Simulation summary

- K$_2$Ag$_2$TiS$_4$ (C222): HSE06 computed largest gap near E$_F$ 2.546 eV, computed occupied-unoccupied gap 2.546 eV
- Ti$_2$CoZn (P4/mmm), (1 1 0)-oriented surface, film thickness 8.5 Å: r2SCAN computed band gap 0.00 eV
- Zr$_2$TiPdNi$_3$As$_4$ (P1), neutral $\mathrm{H_{i}}$, 33-atom supercell, referenced to the pure elements: HSE06 (remark: doubtful: it includes the strain energy of another functional's geometry) E$_f$ 0.66 eV
- MgAg2TiSe4 (I-4): MACE-MPA-0 (machine-learned potential) (remark: without LO-TO splitting) highest optical phonon frequency at Γ 283 cm⁻¹
- BaGaSnH (P3m1): HISS+SOC computed band gap 0.93 eV
- Hf4AlC2Se (P-6m2): HISS computed band gap 0.00 eV
- HfZrMoN$_3$ (P$\bar{6}$m2), neutral $\mathrm{Va_{Mo}}$, 48-atom supercell, referenced to the pure elements: MS-B86bl (remark: doubtful: it includes the strain energy of another functional's geometry) E$_f$ -0.02 eV
- CsAgTeCl$_6$ (P312), (11$\bar{2}$0)-oriented surface, film thickness 6.9 Å: HSE06 EA 4.00 eV